Computed values

unsupported (011) nanosheet comprising 6 cationic layers of orthorhombic Pca21-Hf0.5Zr0.5O2, P ∥ c, alt. Hf/Zr planes, F⁻ ads. on (+) face, O swapped for F on (−) face, 1 each per 37 Å²; r2SCAN+rVV10 (remark: not checked against measurements; the k-mesh can miss a band edge); ionization energy at the positive polar face: 8.08 eV; ionization potential of the negatively polarized surface: 6.19 eV; P+ surface electron affinity: 4.11 eV; E_vac − E_CBM at the negative polar face: 2.22 eV; theoretical bandgap energy (counting any surface states): 4.0 eV
M-phase (P21/c) HfO2 (-101) film with 8 layers of metal ions and vacuum on both sides, 1 O replaced by 2 F apiece on each surface per 35 Å² cell; HSE06 on r2SCAN+rVV10 geometries (remark: not checked against measurements; the k-mesh can miss a band edge); VBM depth below the mean vacuum level of the two faces: 9.54 eV; mean electron affinity of the two faces: 3.71 eV; theoretical bandgap energy (counting any surface states): 5.8 eV
unsupported (001) nanosheet comprising 8 cationic layers of orthorhombic Pca21-ZrO2, P along c, adsorption of 1 OH⁻ on the P+ surface and 1 H⁺ on the P− surface per 27 Å²; one-shot HSE06 on r2SCAN+rVV10 orbitals and geometries (remark: this method missed its lab check; sensitive to the arrangement of H; the k-mesh can miss a band edge); IE from the bulk valence band edge (P⁺ face): 7.57 eV; bulk-referenced ionization potential of the negatively polarized surface: 7.44 eV
freestanding rutile-type TiO2 (P42/mnm) nanosheet with (101) faces and a thickness of 6 cation layers, (2×1) surface cell of 50 Å², 5 H2O adsorbed per side; r2SCAN+rVV10 (remark: not checked against measurements; some molecules are loosely bound and turn easily; sensitive to the arrangement of H; the k-mesh can miss a band edge); IP (surface with the higher vacuum level): 6.22 eV; ionization energy of the surface with the lower vacuum level: 5.95 eV; electron affinity (EA) at the higher-vacuum-level face: 3.83 eV; electron affinity of the surface with the lower vacuum level: 3.56 eV; theoretical bandgap energy (counting any surface states): 2.4 eV